NbCl5 on a (2×2)-O overlayer at hcp hollows on Ru(0001), θ_O = 1/4 ML, adsorbed as the whole molecule, 0.99 per square nanometre by rev-vdW-DF2 → shortest Nb-O bond length between adsorbate and surface 2.04 Å